DFT results

Task: estimate the r2SCAN result for cubic TiMn$_{7}$Ni$_{8}$Sb$_{8}$ (F-43m).
Answer: atomic volume 17.1 Å3/atom

Q: What does DFT (r2SCAN) give for tetragonal GaRuO$_{4}$ (I4$_{1}$md) (start: r²SCAN)?
A: The starting DFT (r2SCAN) gap for G0W0 is 0.12 eV.